Experiment gives Mg3N2 (Ia-3) a formation enthalpy of -461 kJ/mol (cubic). When Mg3N2 (space group Ia-3) is calculated with LDA (remark: doubtful: it includes the strain energy of another functional's geometry), the ΔE<sub>f</sub> is -0.9 eV/atom.
Experimentally, Ag2GeS3 (Cmc21) has a formation enthalpy of -198 kJ/mol, or -0.342 eV/atom (298 K, EMF). We ran HSE06 on Ag<sub>2</sub>GeS<sub>3</sub> (space group Cmc2<sub>1</sub>, orthorhombic) and found that its ΔE<sub>f</sub> is -0.3 eV/atom.
When WMo3ReS10 (space group Cm) is calculated with rVV10, the ΔE<sub>f</sub> is -0.8 eV/atom.
When ordered Al<sub>1.5</sub>Ga<sub>0.5</sub>GeO<sub>5</sub> (space group Pnn2, orthorhombic) is calculated with r2SCAN, the ΔE<sub>f</sub> is -2.6 eV/atom.
When Zn<sub>4</sub>Sc<sub>3</sub>Si<sub>2</sub> (space group P-62m, hexagonal) is calculated with LDA (remark: doubtful: it includes the strain energy of another functional's geometry), the ΔE<sub>f</sub> is -0.6 eV/atom.
We ran PBEsol on In<sub>3</sub>B<sub>2</sub>PAs<sub>4</sub> (space group Imm2, orthorhombic) and found that its ΔE<sub>f</sub> is 0.2 eV/atom.
We ran PBEsol on In5AsSb4 (space group Imm2) and found that its ΔE<sub>f</sub> is -0.1 eV/atom.
When YZrN2 (space group P4/mmm) is calculated with r2SCAN, the ΔE<sub>f</sub> is -1.9 eV/atom.
We ran HSE06 on YGe (space group I4<sub>1</sub>/amd, tetragonal) (remark: doubtful: it includes the strain energy of another functional's geometry) and found that its ΔE<sub>f</sub> is -1.0 eV/atom.
When Ga<sub>3</sub>Ir<sub>3</sub>Fe<sub>3</sub>Ti<sub>2</sub>Hf (space group Imm2, orthorhombic) is calculated with OFR2 (remark: doubtful: it includes the strain energy of another functional's geometry), the ΔE<sub>f</sub> is -0.6 eV/atom.
We ran PET-MAD-S 1.6 (machine-learned potential) on Pt<sub>2</sub>Rh<sub>7</sub> (space group P-31m, trigonal) and found that its ΔE<sub>f</sub> is 0.0 eV/atom.
When RbCs<sub>2</sub>I<sub>3</sub> (space group Immm, orthorhombic) is calculated with SevenNet-0 (machine-learned potential), the ΔE<sub>f</sub> is -1.7 eV/atom.
When NaRbTeBr<sub>6</sub> (space group P312, trigonal) is calculated with rMS-RPBEl (remark: doubtful: it includes the strain energy of another functional's geometry), the ΔE<sub>f</sub> is -1.0 eV/atom.
We ran HSE06 on chalcopyrite-type SnZnSb<sub>2</sub> and found that its ΔE<sub>f</sub> is -0.1 eV/atom.
We ran PBEsol on In<sub>2</sub>Ag<sub>13</sub> (space group P-1, triclinic) and found that its ΔE<sub>f</sub> is 0.0 eV/atom.
We ran r2SCAN on SnPbGe4Si10 (space group Amm2) and found that its ΔE<sub>f</sub> is 0.1 eV/atom.
We ran PET-MAD-S 1.6 (machine-learned potential) on Mg5SSe4 (space group I-4) and found that its ΔE<sub>f</sub> is -1.5 eV/atom.
When ordered Al<sub>0.25</sub>In<sub>0.125</sub>Ga<sub>0.625</sub>As<sub>0.875</sub>Sb<sub>0.125</sub> (space group Pm, monoclinic) is calculated with SCAN+rVV10 (remark: doubtful: it includes the strain energy of another functional's geometry), the ΔE<sub>f</sub> is -0.3 eV/atom.
When LuAu4 (space group I4/m) is calculated with LDA (remark: doubtful: it includes the strain energy of another functional's geometry), the ΔE<sub>f</sub> is -0.6 eV/atom.
We ran optB88-vdW on TaZrSe<sub>2</sub>Te<sub>2</sub> (space group P-3m1, trigonal) (remark: doubtful: it includes the strain energy of another functional's geometry) and found that its ΔE<sub>f</sub> is -0.9 eV/atom.
We ran PET-OMat-S (machine-learned potential) on NpTe (space group Fm-3m) and found that its ΔE<sub>f</sub> is -0.6 eV/atom.
When GaBP<sub>2</sub> (space group P3m1, trigonal) is calculated with MS0 (remark: doubtful: it includes the strain energy of another functional's geometry), the ΔE<sub>f</sub> is -0.2 eV/atom.
We ran PET-OMat-S (machine-learned potential) on CuPtCo (space group I4mm, tetragonal) and found that its ΔE<sub>f</sub> is 0.0 eV/atom.
When AlYCO (space group P6<sub>3</sub>mc, hexagonal) is calculated with r2SCAN, the ΔE<sub>f</sub> is -1.9 eV/atom.